amorphous WO3 with 4.1 OH per nm² (a model of tungsten's native oxide), reaction [C4H9S]* + MoCl5 → Cl* + [C4H9S]MoCl4 at a full inhibitor layer of butanethiol (bound by BuSH + OH* → C4H9S* + H2O; 4.1 per nm²), 1.46 nm² cell, gas at 10 Pa
functional: transition-state theory on optB88-vdW//r²SCAN+rVV10
remark: not checked against measurements; a structure isn't fully relaxed; one patch of a glass that a learned potential made; other bonds change too; with estimated vibrations
−kB d ln k_des/d(1/T) of the gaseous product at 400 °C: 1.17 eV
400 °C desorption rate constant of the gaseous product, as log10(k/s⁻¹): 10.3